Simulation summary

We ran r2SCAN on Ir-193 Moessbauer spectrometry of hexagonal Zr6IrAl2 (space group P-62m, No. 189) and found that its Ir quadrupole splitting is 7.31 mm/s, its Vzz at the Ir nucleus is 47.4 ×10²¹ V/m² and its asymmetry parameter η of the Ir EFG tensor is 0.00. When the 197Au Mössbauer spectrum of RhPdAuSn (space group Pmmm) is calculated with r2SCAN, the Au quadrupole splitting is -1.86 mm/s, the Vzz at the Au nucleus is -17.2 ×10²¹ V/m² and the asymmetry parameter η of the Au EFG tensor is 0.34. When Au-197 Moessbauer spectrometry of tetragonal CaAg3Au (space group I4mm, No. 107) is calculated with r2SCAN, the Au quadrupole splitting is -3.16 mm/s, the Vzz at the Au nucleus is -29.8 ×10²¹ V/m² and the asymmetry parameter η of the Au EFG tensor is 0.00. We ran r2SCAN on the 197Au Mössbauer spectrum of Sc2Mg2PtAuZn2 (space group P-4m2) and found that its Au quadrupole splitting is -0.16 mm/s, its Vzz at the Au nucleus is -1.50 ×10²¹ V/m² and its asymmetry parameter η of the Au EFG tensor is 0.00. We ran r²SCAN+rVV10 on Au-197 Moessbauer spectrometry of hexagonal Rb4Au6S5 (space group P-62c, No. 190) and found that its Au quadrupole splitting is -5.46 mm/s, its Vzz at the Au nucleus is -51.1 ×10²¹ V/m² and its asymmetry parameter η of the Au EFG tensor is 0.21. When the 197Au Mössbauer spectrum of Sr8RhAu2In (space group P2/m) is calculated with r2SCAN, the Au quadrupole splitting is 0.64 mm/s, the Vzz at the Au nucleus is 6.01 ×10²¹ V/m² and the asymmetry parameter η of the Au EFG tensor is 0.17. We ran r2SCAN on Ir-193 Moessbauer spectrometry of hexagonal Hf3IrAl3Si2 (space group P-62m, No. 189) and found that its Ir quadrupole splitting is -0.43 mm/s, its Vzz at the Ir nucleus is -2.76 ×10²¹ V/m² and its asymmetry parameter η of the Ir EFG tensor is 0.00. When the 193Ir Mössbauer spectrum of AgIr2O6 (space group P-31m) is calculated with r2SCAN, the Ir quadrupole splitting is -0.75 mm/s, the Vzz at the Ir nucleus is -4.27 ×10²¹ V/m² and the asymmetry parameter η of the Ir EFG tensor is 0.92. When the 193Ir Mössbauer spectrum of MnRhIr2 (space group I4/mmm) is calculated with r2SCAN, the Ir quadrupole splitting is 0.58 mm/s, the Vzz at the Ir nucleus is 3.78 ×10²¹ V/m² and the asymmetry parameter η of the Ir EFG tensor is 0.00. We ran r2SCAN on Au-197 Moessbauer spectrometry of tetragonal HoAu2 (space group I4/mmm, No. 139) and found that its Au quadrupole splitting is -1.28 mm/s, its Vzz at the Au nucleus is -12.1 ×10²¹ V/m² and its asymmetry parameter η of the Au EFG tensor is 0.00. We ran r²SCAN+rVV10 on Ir-193 Moessbauer spectrometry of cubic BaIrSb (space group P2_13, No. 198) and found that its Ir quadrupole splitting is 3.78 mm/s, its Vzz at the Ir nucleus is 24.5 ×10²¹ V/m² and its asymmetry parameter η of the Ir EFG tensor is 0.00. When the 197Au Mössbauer spectrum of Pd3Pt2Au (space group P4/mmm) is calculated with r2SCAN, the Au quadrupole splitting is 0.17 mm/s, the Vzz at the Au nucleus is 1.65 ×10²¹ V/m² and the asymmetry parameter η of the Au EFG tensor is 0.00. When Ir-193 Moessbauer spectrometry of tetragonal Mg2Ir4In2B (space group I4/mmm, No. 139) is calculated with r2SCAN, the Ir quadrupole splitting is 3.98 mm/s, the Vzz at the Ir nucleus is 24.3 ×10²¹ V/m² and the asymmetry parameter η of the Ir EFG tensor is 0.62. When Ir-193 Moessbauer spectrometry of tetragonal Ir2WAl (space group P4/mmm, No. 123) is calculated with r2SCAN, the Ir quadrupole splitting is 1.64 mm/s, the Vzz at the Ir nucleus is 10.6 ×10²¹ V/m² and the asymmetry parameter η of the Ir EFG tensor is 0.00. When Au-197 Moessbauer spectrometry of rhombohedral AuBi2As (space group R3m, No. 160) is calculated with r²SCAN+rVV10, the Au quadrupole splitting is -0.72 mm/s, the Vzz at the Au nucleus is -6.82 ×10²¹ V/m² and the asymmetry parameter η of the Au EFG tensor is 0.00. When Au-197 Moessbauer spectrometry of trigonal Ba6Ir2Au (space group P-31m, No. 162) is calculated with r2SCAN, the Au quadrupole splitting is -0.59 mm/s, the Vzz at the Au nucleus is -5.57 ×10²¹ V/m² and the asymmetry parameter η of the Au EFG tensor is 0.00. We ran r2SCAN on Au-197 Moessbauer spectrometry of orthorhombic Pd6Cu5Au (space group Cmmm, No. 65) and found that its Au quadrupole splitting is -0.08 mm/s, its Vzz at the Au nucleus is -0.72 ×10²¹ V/m² and its asymmetry parameter η of the Au EFG tensor is 0.15. We ran r2SCAN on Au-197 Moessbauer spectrometry of tetragonal La2Cu3AuAl4 (space group P-4m2, No. 115) and found that its Au quadrupole splitting is -1.29 mm/s, its Vzz at the Au nucleus is -12.2 ×10²¹ V/m² and its asymmetry parameter η of the Au EFG tensor is 0.00. We ran r2SCAN on Ir-193 Moessbauer spectrometry of hexagonal Y3Mg3IrPtCu (space group P-6, No. 174) and found that its Ir quadrupole splitting is 3.22 mm/s, its Vzz at the Ir nucleus is 20.9 ×10²¹ V/m² and its asymmetry parameter η of the Ir EFG tensor is 0.00. When Au-197 Moessbauer spectrometry of triclinic C24H16Au2N8Pt (space group P-1, No. 2) is calculated with r²SCAN+rVV10, the Au quadrupole splitting is -9.58 mm/s, the Vzz at the Au nucleus is -90.2 ×10²¹ V/m² and the asymmetry parameter η of the Au EFG tensor is 0.09. When Ir-193 Moessbauer spectrometry of tetragonal Zr3MnIr2 (space group P4/mmm, No. 123) is calculated with r2SCAN, the Ir quadrupole splitting is -1.63 mm/s, the Vzz at the Ir nucleus is -10.6 ×10²¹ V/m² and the asymmetry parameter η of the Ir EFG tensor is 0.00. When Ir-193 Moessbauer spectrometry of cubic MgTiCoIr (space group F-43m, No. 216) is calculated with r2SCAN, the Ir quadrupole splitting is -0.12 mm/s. When Au-197 Moessbauer spectrometry of orthorhombic SrAu2Si (space group Cmcm, No. 63) is calculated with r2SCAN, the Au quadrupole splitting is -2.44 mm/s, the Vzz at the Au nucleus is -22.0 ×10²¹ V/m² and the asymmetry parameter η of the Au EFG tensor is 0.54. We ran r2SCAN on Au-197 Moessbauer spectrometry of cubic gold diantimonide (space group Pa-3, No. 205) and found that its Au quadrupole splitting is -0.14 mm/s, its Vzz at the Au nucleus is -1.28 ×10²¹ V/m² and its asymmetry parameter η of the Au EFG tensor is 0.00.